Computed values

Q: What does r²SCAN+rVV10 give for a film of NiB (110) on AlInN$_{2}$ (100) [wurtzite (11-20)] (remark: this method failed a lab check: work of separation)?
A: The ideal work of separation (W$_{sep}$) is 2.05 J m-2.

Q: What does r²SCAN+rVV10 give for Cc Ga2Se3(010) on P31c Si3N4(10-10)?
A: The ideal work of separation (W$_{sep}$) is 1.58 J m-2, the d$_{min}$ (film–substrate) is 1.90 angstrom and the interface dipole is 1.02 eV.

Q: What does r²SCAN+rVV10 give for a film of GdTaO$_{4}$ (010) on KCl (110)?
A: The ideal work of separation (W$_{sep}$) is 0.399 J m-2, the d$_{min}$ (film–substrate) is 2.57 angstrom and the interface dipole is 1.40 eV.

Task: estimate the r²SCAN+rVV10 result for a film of Pt$_{3}$Si (110) on tetragonal MoO$_{2}$ (100).
Answer: ideal work of separation (W$_{sep}$) 1.84 J m-2, d$_{min}$ (film–substrate) 1.65 angstrom and contact potential difference -0.781 eV

Task: estimate the r²SCAN+rVV10 result for a film of Nb (110) on La$_{2}$Pd$_{2}$O$_{5}$ (100) (remark: this method failed a lab check: work of separation).
Answer: ideal work of separation (W$_{sep}$) 3.90 J m-2

Task: estimate the r²SCAN+rVV10 result for P-3m1 MgBe2N2(0001) on Pbcm CaNb2O4(010).
Answer: ideal work of separation (W$_{sep}$) 0.375 J m-2, d$_{min}$ (film–substrate) 2.72 angstrom and interface dipole -1.79 eV

Task: estimate the r²SCAN+rVV10 result for a film of LuN (100) on rhombohedral Al$_{2}$O$_{3}$ (0001).
Answer: ideal work of separation (W$_{sep}$) 2.00 J m-2, d$_{min}$ (film–substrate) 1.85 angstrom and interface dipole 0.428 eV

Task: estimate the r²SCAN+rVV10 result for Pnma PtSi(011) on I4/mmm Bi2O2Te(112) (remark: this method failed a lab check: work of separation).
Answer: ideal work of separation (W$_{sep}$) 1.64 J m-2